DFT results

| compound | space group | case | functional | atomic volume [A^3/atom] |
|---|---|---|---|---|
| GaPtSc | P6_3/mmc | - | MACE-MPA-0 (machine-learned potential) | 17 |
| Cd2Ge2AsP3 | C2 | +1% uniaxial strain along [100] | PET-OMat-S (machine-learned potential) | 24 |
| IrLaH6 | R-3m | -1.2% biaxial strain parallel to (11-20) | MACE-MPA-0 (machine-learned potential) | 9 |
| Al3NAs2 | I-4m2 | ε_[110] = +0.75%, uniaxial | mBEEF | 18 |
| Pt8Co | I4/mmm | -0.75% biaxial strain parallel to (001) | SevenNet-0 (machine-learned potential) | 15 |
| MgAuCa2 | P4/mmm | - | rev-vdW-DF2 | 26 |
| PtLaAsO6 | P312 | - | HISS | 13 |
| ordered Sn0.75Ge0.25S | Pm | - | r2SCAN+rVV10 | 24 |